First-principles data

We ran BEEF-vdW on Mo3S3Se2Te (P3m1) (under uniaxial strain of +0.8% in the [1-100] direction) and found that its theoretical bandgap is 0.00 eV. When W3V (Cmmm) is calculated with HISS, the electronic DOS in a window of about ±0.2 eV centered on the Fermi energy is 0.344 states/eV per atom and the average electron speed at the Fermi level is 7.013 10⁵ m/s.